Computed values

| crystal | space group | functional | mixing energy relative to Lu2C3N6 and In2C3N6 in the R-3c structure [meV atom⁻¹] |
|---|---|---|---|
| rhombohedral InLuC3N6 | #161 | rev-vdW-DF2 | 6.734 |